Simulation summary

Crystal, Space group, Case, Method, Remark, Result
wurtzite gallium nitride, -, "lithium-iron pair (Li_Ga–Fe_Ga), charge -1, spin 3, about Cs symmetry, nucleus: Ga with 4 N at 1.90 to 1.98 Å, 3.15 Å from the atom with the most spin, mean of 2 alike", DD-PBE0 on HSE06 geometries, a state with opposed spins is lower; not HSE06's ground state, quadrupole coupling eQVzz/h of ⁶⁹Ga -14.5 MHz; net spin on the atom (in its Voronoi cell) 0.018 electrons
hexagonal ruthenium, "P63/mmc, No. 194", "substitutional-interstitial Al-O pair (Al on the Ru site), 96-site supercell, 2.90 Å apart, sharing 3 host neighbours, O beside 4 Ru", r²SCAN, -, shortest O-Ru distance 1.86 Å
an O vacancy near the interface of nitrided SiO2 on Si(001), -, "1.1 Å into the amorphous SiO2 from interface 1, at a site bonded to 2 Si", HSE, one site in one model; shallow levels aren't counted, stable charge across the gap of Si 0.00 e
oxygen-doped wurtzite Al0.75Sc0.25N (6.25% of the anion sites) with 2.08% compensating cation vacancies, -, "(0001) film at 0% biaxial strain, one quasi-random Al35Sc12N45O3 cell, uniform polarization reversal through the layered hexagonal structure", LDA, not checked against measurements, "switching barrier 239.1 meV per formula unit; energy of the reversed state relative to the start, with the dopants left in place 9.3 meV per formula unit"
"Si0.5Ge0.5(100)-(2×1), with one H on each dimer atom", -, "etch step (*Ge)(*Si)Ge(OH)2 + H2O(g) → (*Ge)Ge(OH)3 + *SiH (H2O breaking the Ge-Si back bond; once the site has reacted with 1 H2O), at the Ge that starts bonded to O at 1.79, O at 1.80, Si at 2.40 and Ge at 2.44 Å, whose 2.40 Å bond breaks, 1.22 nm² cell", rev-vdW-DF2//r2SCAN+rVV10, not checked against measurements; one random arrangement of the alloy, adsorption energy before reaction (negative if bound) -0.48 eV; reaction energy (from the separated reactants to the product) 0.05 eV
amorphous In-Ga-Zn oxide (In:Ga:Zn = 3:2:1), -, "In atom (bonded to 6 O at 2.14 to 2.28 Å), defect-free, quenched sample 6", r²SCAN, "such values missed their lab check, which had only other elements; a learned potential made the glass", quadrupole coupling C_Q of ¹¹⁵In 160 MHz; field-gradient asymmetry η 0.69
polar orthorhombic (Pca21) ZrO2 with V on 3.12% of the cation sites and N on 1.56% of the anion sites, -, "stress-free, one quasi-random Zr31VO63N cell, single domain, axis 1 the long one and 3 along the polarization as counted from fluorite", r2SCAN+rVV10, not checked against measurements, elastic constant C11 343 GPa; elastic constant C22 375 GPa; elastic constant C33 370 GPa; elastic constant C23 122 GPa; elastic constant C13 100 GPa; elastic constant C12 130 GPa
hexagonal La2O3, P-3m1, "Sr on La's site next to interstitial H, charge 0, C1 symmetry, local vibrational mode: the highest of 3, mainly a stretch of O-H", r²SCAN, -, share of the mode's kinetic energy (on the defect's H) 0.94; share of the mode's kinetic energy (on an O 0.97 Å from the defect's H) 0.06; angle of the motion from the c axis (for the defect's H) 35 degrees
amorphous Ga-Zn oxide (Ga:Zn = 1:5), -, "Zn atom (bonded to 4 O; 3.63 Å from the defect) at an O vacancy holding one H (charge -1; as H on metal; the missing O was bonded to 4 Zn; nearest metals Zn at 1.6 Å, Zn at 1.7 Å, Zn at 1.7 Å, Zn at 2.2 Å and Zn at 3.5 Å)", LAK on r2SCAN geometries, "such values missed their lab check; a learned potential made the glass; metals trap two of the electrons, and in HSE06 such forms are almost never as stable as charge +1", quadrupole coupling C_Q of ⁶⁷Zn 27.0 MHz
rock salt GaN with P on 2.08% of the anion sites, -, "stress-free, Ga48PN47 cell", r2SCAN+rVV10, not checked against measurements, lattice constant a 4.233 Å
hexagonal titanium silicon carbide, "P63/mmc, No. 194", "vacancy-mediated migration of iridium, on Si's site, paired with a vacancy of Si", optB86b-vdW on r2SCAN geometries, the same calculation in r2SCAN missed its lab check; diffusion in real samples may be far faster, activation energy of diffusion with equilibrium vacancies (against bulk Si) 2.95 eV
reaction Cu(P(CH3)3)(acac)* → Cu(CH3C(O)CHC(CH2)O)(P(CH3)3)* + H* on Cu(111), -, acac: acetylacetonate, optB88-vdW//rev-vdW-DF2, this method puts whole depositions too far uphill, reaction energy (each species adsorbed separately) 0.43 eV